Simulation summary

crystal; symmetry; case; functional; specific surface energy [J/m^2]
orthorhombic Ho₂Ni₂Pb (010); Cmmm; top layer half a plane of Pb, then Ho; DFT (r2SCAN); 1.11
triclinic Li₂CuW₂O₈ (21̄0); P1̄; top layer O (out of CuO₄), then Li (out of LiO₂), 2 O (out of LiO₂), W, CuO₃ (out of CuO₄) and W; DFT (r2SCAN); 0.79